First-principles data

Formula & Symmetry & System & Theory & Remark & Result \\
\hline
2H-AlN & - & substitutional barium impurity at the aluminum site (BaAl), Δμ$_i$ = 0 for all elements, relative to the elemental phases & HSE06 & not checked against measurements & formation energy with the Fermi level at midgap 6.51 eV; equilibrium charge state for a mid-gap Fermi level -1 e; energy of formation for net charge +2 with the electron chemical potential at the VBM 6.39 eV; energy of formation for net charge +1 with the electron chemical potential at the VBM 6.88 eV; energy of formation for net charge 0 with the electron chemical potential at the VBM 7.78 eV; energy of formation for net charge -1 with the electron chemical potential at the VBM 9.31 eV \\
H interstitial in amorphous In-Ga-Zn-O (In:Ga:Zn = 2:2:1) & - & - & HSE06 & a learned potential made the glass; not checked against measurements; the RPA puts such levels lower in energy; some of its traps are shallow in r2SCAN, and may ionise in a larger cell & standard deviation over samples of the +1/-1 occupancy level, each charge at its most stable site 0.23 eV \\
CW & P$\bar{6}$m2, No. 187 & free-standing (11$\bar{2}$0) slab, 0.44 nm thick,, d = 3 ML, current parallel to [0001], T = 300 K & r2SCAN & not checked against measurements; magnetic here, unlike the bulk, perhaps spuriously; functionals differ widely on its moments; another spin state competes & width-normalised Sharvin conductance G$_{Sh}$/W 6.04 G₀/nm; area-normalized ballistic conductance 1.07 ×10¹⁵ S/m²; area-normalized ballistic conductance relative to bulk 4.84; σ/σ$_{bulk}$ (same constant τ) 4.13; G↑/(G↑ + G↓) in the ballistic limit (↑ = majority spin) 55 % \\
bare (110) face of tungsten & - & MoCl5 adsorbed on a full inhibitor layer of acetylacetone (enol) (bound by Hacac → C5H7O2* + ½ H2; 2.7 per nm²), less one molecule per cell,, cell footprint 1.48 nm² & optB88-vdW//r²SCAN+rVV10 & not checked against measurements & molecular ΔE$_{ads}$ (negative for binding) -6.09 eV \\
D019 Ir$_3$Mo & - & r2SCAN lattice parameters and atomic positions & PBEsol + Boltzmann transport with a constant mean free path & the same calculation in r2SCAN missed its lab check & apparent Hall density at T = 295 K based on the magnitude of the average R$_H$ 13.5 ×10²² cm⁻³; Hall mobility at 295 K normalized to a 1 nm mean free path 0.506 cm² V⁻¹ s⁻¹ \\
cubic In$_2$O$_3$ & - & pair made of a hydrogen interstitial and a substitutional nitrogen impurity at the oxygen site (H$_{\mathrm{i}}$–N$_{\mathrm{O}}$), q = +1, S = 1/2, approximately C1 symmetry & r²SCAN on HSE06 geometries & this charge is never the stable one & total spin population on the H atoms 0.00 electrons; total spin population on the In atoms -0.01 electrons; total spin population on the N atoms 0.82 electrons; total spin population on the O atoms 0.19 electrons \\
gaseous GeCl4(PMe3) & - & - & PBE0-D3(BJ) & - & shortest Ge–Cl bond distance between the central atom and a ligand 2.190 Å; max. Ge-Cl bond length (central atom to ligand) 2.204 Å; Ge-P bond distance, center to ligand 2.446 Å; IAO atomic charge at the Ge centre 0.88 e; Q$_{Bader}$ of the central Ge 1.86 e \\
gas-phase dissociative ionization e⁻ + Mo(EtCp)(CO)2(NO) → Mo(EtCp)(CO)(NO)⁺ + CO + 2 e⁻ & - & - & ωB97M-V//ωB97X-D3(BJ) & not checked against measurements; far from the other functionals; the double hybrid and the other functionals disagree & minimum energy thermochemically required for the reaction at 0 K 8.67 eV \\
elementary step *PF → *F + *P on the Si-terminated tetragonal MoSi$_2$(112) surface & - & - & RPBE//rev-vdW-DF2 & not checked against measurements; the surface itself rearranges & reaction energy at infinite separation of the adsorbed species -1.82 eV \\
diamond-cubic Ge & Fd$\bar{3}$m, No. 227 & sulfur substitutional (SGe), at the measured lattice, charge +2, Td symmetry, atom: the defect's S, with 4 Ge as neighbours & r2SCAN & - & highest local vibrational mode (LVM) frequency with only this atom allowed to move 215 cm⁻¹; second-highest vibrational wavenumber from the single-atom partial Hessian (all other atoms frozen) 215 cm⁻¹; ν̃_E (softest axis, all other atoms fixed) 214 cm⁻¹; largest wavenumber from the one-atom partial Hessian (rest of the 64-site supercell frozen, one k-point) 221 cm⁻¹ \\
hydrogenated amorphous silicon carbon nitride (SiCN:H) with 39 at.% H (model composition Si$_{36}$N$_{22}$C$_{28}$H$_{54}$) & - & one HCl molecule & transition-state theory on r²SCAN+rVV10 & not checked against measurements; the glass is a bond-switching model; may hold only below about 10^4 Pa; for the intact gas, which may also react with the glass; uncertain by an order of magnitude or more; a real film may be far more permeable; in some cells what the saddle joins is unconfirmed, or the top is approximate, as no saddle converged, or the gas reacts beyond the saddle, or one of the path's saddles is unconfirmed, so the barrier may be too low & log10 permeability in mol/(m s Pa) at 25 °C (dilute-gas limit, median of 5 cells) -27.1 \\
hydroxyl-covered (0001) face of alpha-Al$_2$O$_3$ bearing 15.3 bridged OH groups per square nanometre & - & surface O atom (bonded to H and 2 Al, and to Mg of the adsorbate; donating 2 H bonds to O; 0.1 Å above the adsorbate-free surface's top heavy atom; one of 2 alike) beside intact adsorbed MgCp2, areal coverage of 0.73 per square nanometer & HSE06 ΔSCF on r²SCAN+rVV10 geometries & its lab check passed, but had no case like this; partly dissociated, with a bond stretched by over 18% & O 1s core-level binding energy (CLBE, from the surface's pre-adsorption vacuum level, aligned to one measured peak) 535.90 eV; oxygen 1s core-electron binding energy shift (ΔCEBE) from the same level in the substrate 1.74 eV \\